Simulation summary

Crystal  System  Functional  Remark  d(O–O) [Å]  Maximum harmonic wavenumber ν̃_max of the defect atoms, host held fixed [cm^-1]  avg. Bader charge per atom of that O [e]
molecular O₂ at an interstitial site in a-Ga₂O₃  charge state 0, triplet O₂, neither O atom bonded to a metal  r2SCAN  a learned potential made the glass  1.204  1610  -0.03
an interstitial O2 molecule in amorphous In-Ga-Zn oxide (In:Ga:Zn = 1:3:6)  charge 0, as a triplet O2 molecule, with O bonded to no metal, and O bonded to no metal  r2SCAN  a learned potential made the glass  1.205  1603  -0.03
an interstitial O2 molecule in amorphous InGaZnO4 (cooled at 3 K/ps)  charge -2, as a peroxide ion, with O bonded to Zn at 1.92 Å, In at 2.10 Å, and O bonded to Zn at 1.95 Å, In at 2.26 Å, In at 2.48 Å  r2SCAN  a learned potential made the glass  1.484  888  -0.71
single O₂ molecule in an interstitial position in amorphous 1:2 In-Ga oxide  charge -2, as a peroxide ion, with O bonded to Ga at 1.92 Å, and O bonded to Ga at 1.99 Å, Ga at 2.01 Å  r2SCAN  a learned potential made the glass  1.471  894  -0.71
single O₂ molecule in an interstitial position in amorphous 1:2 In-Zn oxide  charge -2, as a peroxide ion, with O bonded to Zn at 1.95 Å, Zn at 2.03 Å, Zn at 2.50 Å, and O bonded to In at 2.20 Å, In at 2.22 Å, Zn at 2.48 Å  r2SCAN  a learned potential made the glass  1.489  857  -0.71
single O₂ molecule in an interstitial position in amorphous 1:1 In-Zn oxide  charge -1, as a superoxide ion, with O bonded to In at 2.34 Å, In at 2.49 Å, and O bonded to In at 2.27 Å, Zn at 2.44 Å, Zn at 2.45 Å  r2SCAN  a learned potential made the glass  1.338  1080  -0.44
intact O₂ molecule in the interstitial space of amorphous In–Ga–Zn oxide (In/Ga/Zn = 1/2/1)  charge -1, as a superoxide ion, with O bonded to Zn at 2.04 Å, and O bonded to Zn at 2.15 Å  r2SCAN  a learned potential made the glass  1.328  1180  -0.40
single O₂ molecule in an interstitial position in amorphous 1:2 Ga-Zn oxide  charge -2, as a peroxide ion, with O bonded to Zn at 1.97 Å, Zn at 2.00 Å, and O bonded to Ga at 1.98 Å, Zn at 1.98 Å  r2SCAN  a learned potential made the glass  1.468  891  -0.71
intact O₂ molecule in the interstitial space of amorphous In–Ga–Zn oxide (In/Ga/Zn = 10/1/1)  charge 0, as a triplet O2 molecule, with O bonded to Zn at 2.49 Å, and O bonded to no metal  r2SCAN  a learned potential made the glass  1.207  1552  -0.07
O interstitial in amorphous In-Ga-O (In:Ga = 3:1)  charge 0, as a peroxide ion, with O bonded to Ga at 2.07 Å, In at 2.25 Å, In at 2.61 Å, and O bonded to In at 2.05 Å, In at 2.19 Å  r2SCAN  a learned potential made the glass  1.464  911  -0.71
single O₂ molecule in an interstitial position in amorphous 2:1 Ga-Zn oxide  charge 0, as a triplet O2 molecule, with O bonded to no metal, and O bonded to Zn at 2.49 Å  r2SCAN  a learned potential made the glass  1.214  1525  -0.06
an interstitial O2 molecule in amorphous In-Ga-Zn oxide (In:Ga:Zn = 5:1:3)  charge 0, as a triplet O2 molecule, with O bonded to no metal, and O bonded to no metal  r2SCAN  a learned potential made the glass  1.213  1524  -0.07
intact O₂ molecule in the interstitial space of amorphous In–Ga–Zn oxide (In/Ga/Zn = 2/1/1)  charge -1, as a superoxide ion, with O bonded to In at 2.34 Å, In at 2.56 Å, and O bonded to In at 2.23 Å  r2SCAN  a learned potential made the glass  1.333  1110  -0.41
O interstitial in 1:1:4 (In:Ga:Zn) amorphous In-Ga-Zn oxide  charge 0, as a peroxide ion, with O bonded to Ga at 1.87 Å, Zn at 2.01 Å, and O bonded to In at 2.10 Å, Ga at 2.16 Å  r2SCAN  a learned potential made the glass; the holes would rather be in the valence band  1.478  892  -0.70
single O₂ molecule in an interstitial position in amorphous 1:1 In-Ga oxide  charge -2, as a peroxide ion, with O bonded to Ga at 2.15 Å, Ga at 2.34 Å, In at 2.45 Å, and O bonded to Ga at 2.08 Å, In at 2.16 Å  r2SCAN  a learned potential made the glass  1.463  896  -0.71
intact O₂ molecule in the interstitial space of amorphous In–Ga–Zn oxide (In/Ga/Zn = 4/2/3)  charge -1, as a superoxide ion, with O bonded to Zn at 2.16 Å, In at 2.39 Å, and O bonded to In at 2.40 Å  r2SCAN  a learned potential made the glass  1.333  1144  -0.41
molecular O₂ at an interstitial site in a-In₂O₃  charge -1, as a superoxide ion, with O bonded to In at 2.17 Å, In at 2.32 Å, and O bonded to In at 2.46 Å  r2SCAN  a learned potential made the glass; in a larger cell the conduction band may take its electrons  1.322  1153  -0.40
O interstitial in 2:1:2 (In:Ga:Zn) amorphous In-Ga-Zn oxide  charge 0, as a peroxide ion, with O bonded to Zn at 1.99 Å, Zn at 2.05 Å, and O bonded to Ga at 2.10 Å, In at 2.24 Å, Zn at 2.25 Å  r2SCAN  a learned potential made the glass  1.473  896  -0.71
intact O₂ molecule in the interstitial space of amorphous In–Ga–Zn oxide (In/Ga/Zn = 1/4/1)  charge 0, as a triplet O2 molecule, with O bonded to no metal, and O bonded to In at 2.62 Å  r2SCAN  a learned potential made the glass  1.209  1542  -0.07
single O₂ molecule in an interstitial position in amorphous 2:1 In-Ga oxide  charge -2, as a peroxide ion, with O bonded to Ga at 1.94 Å, In at 2.20 Å, and O bonded to In at 2.27 Å  r2SCAN  a learned potential made the glass  1.484  837  -0.71
O interstitial in amorphous Ga-Zn-O (Ga:Zn = 5:1)  charge 0, as a peroxide ion, with O bonded to Ga at 1.93 Å, Ga at 1.95 Å, and O bonded to Ga at 2.02 Å, Ga at 2.04 Å  r2SCAN  a learned potential made the glass  1.471  870  -0.73
STHs (O-O peroxide defect, q = +2) in a-Ga-Zn-O (Ga/Zn = 1/1)  charge +2, as a peroxide ion, with O bonded to Ga at 1.93 Å, Zn at 2.01 Å, and O bonded to Ga at 1.91 Å, Zn at 1.97 Å  r2SCAN  a learned potential made the glass; the holes would rather be in the valence band  1.484  865  -0.70
intact O₂ molecule in the interstitial space of amorphous In–Ga–Zn oxide (In/Ga/Zn = 2/1/3)  charge -2, as a peroxide ion, with O bonded to Ga at 2.06 Å, In at 2.21 Å, In at 2.23 Å, and O bonded to Zn at 2.04 Å, In at 2.22 Å, Zn at 2.44 Å  r2SCAN  a learned potential made the glass  1.465  892  -0.72
an interstitial O2 molecule in amorphous In-Ga-Zn oxide (In:Ga:Zn = 3:1:2)  charge -1, as a superoxide ion, with O bonded to Ga at 2.12 Å, In at 2.59 Å, and O bonded to Ga at 2.21 Å  r2SCAN  a learned potential made the glass  1.319  1192  -0.40